{"compound": "K2BaO2", "space_group": "P-3m1", "method": "r2SCAN", "mass density [g/cm³]": 3.87, "decomposition energy ΔE_d (compound minus competing phases) [meV/atom]": 40, "cohesive energy [eV/atom]": 3.65}